Computed values

Task: estimate the HSE06 on r2SCAN+rVV10 geometries result for Ca-doped monoclinic Hf<sub>0.5</sub>Zr<sub>0.5</sub>O<sub>2</sub> (P21/c) with Ca on 3.12% of cation sites and charge-compensating vacancies on 1.56% of O sites (clamped to the polar phase's (001) plane at -1% biaxial strain, in its own lowest orientation, one quasi-random Zr16Hf15CaO63 cell) (remark: not checked against measurements).
Answer: energy above the polar Pca2_1 film -45.1 meV per formula unit

Task: estimate the HSE06 ΔSCF on r2SCAN+rVV10 geometries result for a C atom (bonded to 3 H and C; one of 2 alike) of intact adsorbed iPrOH on amorphous Al<sub>2</sub>O<sub>3</sub> surface at a coverage of 7.2 OH per nm² (coverage 0.90 per nm²) (remark: not checked against measurements; one small patch, and a learned potential made the glass; the surface is metastable, as it has a lower form).
Answer: core-level C 1s binding-energy shift (relative to C bonded to 3 H and C in gaseous iPrOH) 0.17 eV

Task: estimate the ωB97M-V//r2SCAN+rVV10 with a CCSD(T) cluster correction result for the reaction Si-H* + SiMe3Cl → Si-SiMe3* + HCl (ligand exchange on a hydrogen-ended surface) on Si(100)-(2×1), with one H on each dimer atom (1.18 nm² cell) (remark: not checked against measurements).
Answer: E<sub>a</sub> from the adsorbed state 2.08 eV, E<sub>TS</sub> − E(separated reactants) 1.70 eV, E<sub>b</sub>,rev referenced to the adsorbed products 1.00 eV and overall barrier height, largest energy difference between any state and a later, higher one, counting desorption 2.08 eV

Q: What does HSE06 ΔSCF on r2SCAN geometries give for an O atom (of a hydroxyl; neighbours Ga at 1.96 Å (which has 5 O), Zn at 1.98 Å (4 O); H at 0.968 Å; 0.97 Å from the defect) at interstitial H (charge -1; as a hydroxyl; nearest metals Ga at 2.4 Å, Zn at 2.5 Å, Ga at 3.1 Å, Ga at 3.6 Å and Zn at 3.6 Å) in underdense amorphous InGaZnO<sub>4</sub> of density 5.24 g/cm³ (remark: a learned potential made the glass; it may ionize in a larger cell; metals trap two of the electrons, and in HSE06 such forms are almost never as stable as charge +1; includes a lasting rearrangement of the glass; without the cell's charged background, about 0.2 eV higher per unit of positive charge)?
A: The ΔBE(O 1s) relative to the O mean in the defect-free film is 1.10 eV.

Task: estimate the rev-vdW-DF2 in Quantum ESPRESSO on VASP's geometries result for an antiparallel bilayer of boron phosphide on MoS2 in AbA Ba stacking (sites lettered from the bottom, anions in capitals, strained to a common lattice) (remark: not checked against measurements).
Answer: electrostatic potential of the top vacuum region relative to the bottom one 164.8 mV

Task: estimate the binary-encounter-Bethe (BEB) theory on Hartree-Fock orbitals with an ωB97M-V threshold result for gaseous GaO (name: gallium monoxide) (remark: not checked against measurements).
Answer: k<sub>ion</sub> (Maxwellian electrons, k<sub>BT</sub> = 2 eV) 1.3e-16 m³/s, k<sub>ion</sub> (Maxwellian electrons, k<sub>BT</sub> = 3 eV) 9.9e-16 m³/s, k<sub>ion</sub> (Maxwellian electrons, k<sub>BT</sub> = 5 eV) 5.9e-15 m³/s and k<sub>ion</sub> (Maxwellian electrons, k<sub>BT</sub> = 10 eV) 2.9e-14 m³/s

Q: What does r2SCAN ΔSCF on r2SCAN+rVV10 geometries give for a Cl atom (bonded to 3 Ru of the surface) of the adsorbed product of the step TaCl5 → TaCl4* + Cl* on clean Ru(0001) surface (coverage 0.99 per nm²) (remark: not checked against measurements; the product may have lower forms)?
A: The shift in chlorine 2p3/2 binding energy, referred to the vacuum level by adding the adsorbate-free surface's work function, from the average for nonequivalent Ta-bonded Cl atoms in TaCl<sub>5</sub> vapor is -2.08 eV, the initial-state part of the Cl 2p3/2 shift (relative to Cl bonded to Ta in gaseous TaCl5, the mean over its unlike such atoms, after adding the adsorbate-free surface's work function) is 0.64 eV and the final-state (screening) part of the Cl 2p3/2 shift (relative to Cl bonded to Ta in gaseous TaCl5, the mean over its unlike such atoms, after adding the adsorbate-free surface's work function) is -2.72 eV.

Q: What does DFT-PBEsol give for Co_5/β-Mo<sub>2</sub>N(001) (bare surface) (lowest flat-lying form)?
A: The shortest intracluster Co–Co distance is 2.37 angstrom, the shortest interatomic distance to N in the surface is 1.80 angstrom, the cluster charge by Bader (QTAIM) partitioning is -0.84 e, the net spin magnetisation of the cluster by Hirshfeld partitioning is 5.5 μ_B and the cluster–substrate binding energy excluding the relaxation of the detached cluster (positive = bound) is 15.15 eV.

Q: What does transition-state theory on HSE06-D3(BJ)//r2SCAN+rVV10 give for the reaction O-[C3H9Si]* + MoOF4 → O-MoOF3* + [C3H9Si]F at a full inhibitor layer of (dimethylamino)trimethylsilane (bound by SiMe3(NMe2) + H* → SiC3H9* + C2H7N; 2.8 per nm²) on a-SiO<sub>2</sub> with a surface OH coverage of 4.1 per nm² (1.45 nm² cell, gas at 10 Pa) (remark: not checked against measurements; an unconfirmed saddle; one patch of a glass that a learned potential made; the separated products may be too high; the slab has a lower form; with estimated vibrations)?
A: The log10(net TOF / s⁻¹) at 250 °C, without competing reactions is -8.5, the log10(net TOF / s⁻¹) at 400 °C, without competing reactions is -6.8 and the log10(net TOF / s⁻¹) at 550 °C, without competing reactions is -5.7.

Task: estimate the HSE06 on r2SCAN+rVV10 geometries result for w-Al<sub>0.83</sub>Sc<sub>0.17</sub>N:La with La at 4.17% of cation sites (stress-free, one quasi-random Al38Sc8La2N48 cell, lowest unconstrained path found for polarization reversal in 48 formula units) (remark: not checked against measurements).
Answer: ferroelectric switching barrier 64.6 meV per formula unit

Task: estimate the B2GP-PLYP-D3(BJ)//ωB97X-D3(BJ) result for the gas-phase ion-pair formation e⁻ + SH(NMe2) → SH⁻ + NMe2⁺ + e⁻ (remark: not checked against measurements; a ground state's spin is unsure; the ion is taken intact, though it has a lower isomer).
Answer: 0 K thermochemical limit for the reaction 9.08 eV

Q: What does optB88-vdW//rev-vdW-DF2 give for *AlH<sub>3</sub>Cl → *AlH<sub>2</sub>Cl + *H on Al<sub>3</sub>Ta(110) (Al-terminated) (remark: this method puts whole depositions too far uphill)?
A: The ΔE of reaction with adsorbates at infinite separation is 0.09 eV.

Q: What does r2SCAN+rVV10 give for hydroxylated h-La<sub>2</sub>O<sub>3</sub>(0001) (rearranged, surface OH) after OH → Cl substitution at 0.8 nm⁻² (1.20 nm² cell) (remark: from a provisional projection)?
A: The mean ICOHP per Cl–La bond, added Cl with 3 La neighbours is -1.71 eV and the ⟨ICOBI⟩(Cl–La), added Cl, CN_La = 3 is 0.27.

Q: What does RPBE ΔSCF on r2SCAN+rVV10 geometries give for a C atom (bonded to 3 H and Ga; one of 2 alike) of intact adsorbed GaMe3 on Mo(110), with half a layer of O in threefold hollows (2×1) (coverage 0.89 per nm²) (remark: its lab check passed, but had no case like this; at best metastable, as a reacted form is lower)?
A: The Fermi-referenced C 1s XPS binding energy calibrated to a single measured peak is 283.49 eV.

Task: estimate the B3LYP-D4/C-PCM result for the first intermediate in the aqueous cleavage of the Ge-Ge bond of Ge(OH)3-GeH3 (a cluster model of germanium) by OH⁻ (3 further explicit waters, etchant at 1 mol/L, associative path; at this point: adduct).
Answer: Ge-Ge bond distance (bond to the leaving group) 2.445 angstrom

Task: estimate the RPBE on r2SCAN+rVV10 geometries result for one Al atom on free-standing graphene with a N-substituted C monovacancy (3 N atoms replacing the rim atoms) (remark: not checked against measurements; leaving the opening costs more).
Answer: permeation barrier across the sheet, referenced to the landing site 2.07 eV